We ran r²SCAN+rVV10 on the (110) surface of Ca9Zr5Sn4N18 (C2/m) and found that its ionization potential is 3.97 eV.

We ran r²SCAN+rVV10 on the alpha-As2Se3(010) surface and found that its ionization potential is 5.52 eV.

When the AlAs2AuLi2(110) surface (I-42d, tetragonal) is calculated with r2SCAN, the ionization potential is 4.30 eV.

In experiments on ZnS (phase not stated), the ionisation energy is 7.5 eV. When the (100) surface of ZnS (P42/mnm) is calculated with r2SCAN, the ionization potential is 6.34 eV.

When the Be2O3Zn(100) surface (Imm2, orthorhombic) is calculated with r2SCAN, the ionization potential is 6.73 eV.

We ran r2SCAN on the (110) surface of LaAcAl2O6 (P4/mmm) and found that its ionization potential is 6.20 eV.

We ran r2SCAN on the Mg2N2Zn(11-20) surface (P3m1, trigonal) and found that its ionization potential is 4.21 eV.

When the O11SrTa4(11-20) surface (P6_322, hexagonal) is calculated with r2SCAN, the ionization potential is 7.07 eV.

When the Mo3O12Sc2(01-12) surface (R-3c, rhombohedral) is calculated with r2SCAN, the ionization potential is 8.55 eV.

We ran r²SCAN+rVV10 on the Bi3Te6Y(0001) surface (R-3m, rhombohedral) and found that its ionization potential is 5.86 eV.

When the (001) surface of CuHg2AlTe4 (I-42m) is calculated with r2SCAN, the ionization potential is 4.95 eV.

When the AsGa3S3(10-10) surface (P6_3mc, hexagonal) is calculated with r²SCAN+rVV10, the ionization potential is 6.16 eV.

We ran r2SCAN on the Au3GdO6(001) surface (I4_1/a, tetragonal) and found that its ionization potential is 7.21 eV.

We ran r²SCAN+rVV10 on the ordered Mg0.5Zn0.5Te0.5Se0.5(11-20) surface (R3m, rhombohedral) and found that its ionization potential is 5.73 eV.

We ran r2SCAN on the (11-3) surface of Sr3WO6 (P21/c) and found that its ionization potential is 5.24 eV.

When the (100) surface of (C2H6)(CH4)(HCl)2(PBrF2) (P-1) is calculated with r²SCAN+rVV10, the ionization potential is 7.24 eV.